mBEEF predicts that Heusler YAu2In (Fm-3m) has a near-Fermi-level density of states (DOS, window half-width ≈ 0.2 eV) of 0.393 states/eV per atom and a mean carrier speed at the Fermi energy of 8.858 10⁵ m/s. MACE-MPA-0+D3(BJ) (machine-learned potential) predicts that O3SrZn2 (Immm) has a VRH shear modulus G of 60.42 GPa, a Hill Young's modulus EH of 156.4 GPa, a Poisson's ratio (Voigt–Reuss–Hill average) of 0.295, a speed of sound (longitudinal, polycrystalline) of 5.938 km s⁻¹, an aggregate shear-wave velocity VS of 3.204 km s⁻¹ and an elastic Debye temperature θD of 458.5 K. SCAN+rVV10 gives Al5CuLa (P4/mmm) a mean atomic volume of 18.9 Å³ per atom. vdW-DF3-opt1 predicts that zinc tin phosphide (ZnSnP2) (P-4m2) (biaxially strained by +1% in the (001) plane) has an E(ε) − E(0) of 1.493 meV atom⁻¹ and an average in-plane stress (tensile positive) of 1.079 GPa. TM predicts that AlB2-type zirconium diboride has a calculated band gap of 0.00 eV. TM predicts that CdPd (Pm-3m) (remark: doubtful) has a mean carrier speed at the Fermi energy of 7.777 10⁵ m/s. HSE06+BSE gives BeCd2MgS4 (Pm) a real part of the complex refractive index at 589 nm with excitonic effects of 2.542. r²SCAN+D3(BJ) predicts that Hf3S2SeTe3 (R3) (-3% biaxial strain in the (0001) plane, other dimensions held) has a wavenumber of the lowest-lying optical phonon at the Brillouin zone centre (negative if imaginary) of 67.97 1/cm.